DFT results

Within DFT (PBE), Si_C in HfNb2CN2 (space group P-3m1, no. 164) (1 in 4) (remark: doubtful: it includes the strain energy of another functional's geometry) is found to have a substitutional energy of 2.90 eV.
monoclinic InGaO3 was studied in DFT (PBEsol) (remark: doubtful: it includes the strain energy of another functional's geometry), where its formation energy equals -1.74 eV atom⁻¹.
Within DFT (PBEsol), P_Si (site 1 of 3) in ordered Ge0.125Si0.875 (space group R3, no. 146) (under -1.5% of biaxial strain in the (0001) plane ({111} on the underlying cubic axes), 1 in 28) is found to have a substitutional energy of -0.14 eV.
A free-standing 2D crystal of indium monosulfide (InS) was studied in HSE06 hybrid DFT, where its ionization energy equals 6.87 eV.
Sb_Sn in Mg3ZnSn2O8 (space group R-3m, no. 166) (1 in 4) was studied in mBJ, where its theoretical largest Eg near the Fermi energy equals 2.027 eV and its theoretical energy separation between the highest filled and lowest empty states equals 0.000 eV.
Within DFT (PBEsol), the (100) surface of In3GaTe2Se2 (space group C2) (8.1 Å film) (remark: doubtful: the cells may differ in a second way, such as a distortion that only some of them made, so their differences needn't come from the stated change) is found to have an ionization energy of 4.87 eV.
The (010) surface of Sc2GeHfO7 (space group Cm) (4.4 Å film) was studied in r2SCAN meta-GGA, where its electron affinity equals 2.17 eV.
Ti_Sb in a sheet of SnSb2Te4 (1 in 8) was studied in WC, where its net spin magnetisation per cell equals 0.922 μ_B and its largest local spin magnetic moment μ_spin equals 0.693 μ_B.
Within r2SCAN meta-GGA, neutral V_Ir in IrCo3Si4 (space group R3, no. 146) (32-atom cell, from the pure elements) is found to have an E_form of 1.64 eV.
zinc indium telluride (ZnIn2Te4) (space group I-4, no. 82) was studied in rSCAN, where its direction-averaged hole mass mh (harmonic mean) equals 0.242 mₑ.
Within WC, the L12 PtCu3 (111) surface (10.8 Å film) (remark: doubtful: it includes the strain energy of another functional's geometry) is found to have a surface energy σ of 1.79 J m-2.
Ca2AgZn (space group Amm2, no. 38) was studied in DFT (PBEsol), where its atomic volume equals 25.7 Å³ per atom.